First-principles data

B<sub>2</sub>P<sub>2</sub>O<sub>7</sub>F<sub>2</sub> [C2, No. 5], gap: G0W0 | the Bethe-Salpeter equation (on r2SCAN's bands) | Bethe-Salpeter binding energy E<sub>b</sub> of the first singlet exciton 1.260 eV | energy separation from S<sub>1</sub> to the first bright excitonic state 336 meV | energy of the first non-dark singlet exciton relative to the lowest singlet 0.000 meV | total oscillator strength of the lowest bright exciton 0.19 per nm³ | oscillator strength f of the lowest-energy bright exciton, maximized over light polarization 0.6 per nm³ | E(S<sub>1</sub>) − E(T<sub>1</sub>) 181.3 meV